First-principles data

Crystal; Symmetry; Case; Functional; Remark; Result
ZnTe; -; Hf hopping between interstitial positions, charge state +1, unpaired electrons: 3; DFT (r2SCAN); "The search reached its limit of time before it had tried every likely hop, so a lower path is likelier than usual; If the spin changes on the way, to 1 unpaired electrons, the barrier in r2SCAN could be as low as 0.99 eV"; 3D migration barrier 1.61 eV
bixbyite Y₂O₃; -; P hopping between interstitial positions, charge state -1; DFT (r2SCAN); -; 3D migration barrier 1.20 eV
monoclinic HfO₂; -; Pd hopping between interstitial positions, charge state 0; DFT (r2SCAN); -; "ΔEm for migration in the (1 0 0) plane 2.50 eV; upper bound for the barrier height of long-range 3-D migration 2.83 eV"
corundum Al₂O₃; -; diffusion of the Cl_O-V_O complex, charge state +3; DFT (r2SCAN); -; "3D migration barrier 2.20 eV; highest saddle-point energy for solute jumps 1.13 eV"
GaP; -; diffusion of the Si_Ga-V_Ga complex, charge state -2; hybrid DFT (HSE06); -; "3D migration barrier 2.65 eV; highest saddle-point energy for solute jumps 2.65 eV"
β-Si₃N₄; -; Mn hopping between interstitial positions, charge state 0, unpaired electrons: 3; DFT (r2SCAN); -; migration barrier along [0 0 1] 0.33 eV
AlN; -; H hopping between interstitial positions, charge state -1; hybrid DFT (HSE06); -; migration barrier along [0 0 1] 1.84 eV
InP; -; S hopping between interstitial positions, charge state 0; DFT (r2SCAN); -; 3D migration barrier 0.91 eV
4H-SiC; -; Cl hopping between interstitial positions, charge state +1; CCSD(T) embedded in RPA+; this method missed its lab check; ΔEm for migration in the (0 0 1) plane 2.07 eV
β-Ga₂O₃; -; Ni hopping between interstitial positions, charge state +2, unpaired electrons: 2; DFT (r2SCAN); -; "migration barrier along [0 1 0] 0.47 eV; upper bound for the barrier height of long-range 3-D migration 1.12 eV"
ordered ferroelectric Hf₀.₅Zr₀.₅O₂; -; Cu hopping between interstitial positions, charge state +1; hybrid DFT (HSE06); this method missed its lab check; migration barrier along [1 0 0] 1.11 eV
Cu2O; Pn-3m; Sb migration by the interstitial mechanism, cuprite, charge +1; hybrid DFT (HSE06); "The lowest form's or the saddle's largest moves, in the smaller cell and then in HSE06, add up to over 0.8 Å, so HSE06's value is less sure; In HSE06, in the smaller cell, the end of a hop relaxed to below the form that HSE06's barrier counts from, so that barrier may be too low by about 0.2 eV"; 3D migration barrier 0.38 eV